DFT results

PdNi5Al6 (C2/m), +1.5% biaxial strain in the (010) plane, other dimensions held
functional: PBEsol
mean NN distance: 2.507 angstrom
shortest bond length from Ni to its first coordination sphere: 2.499 angstrom
longest Ni bond length in the first coordination shell: 2.555 angstrom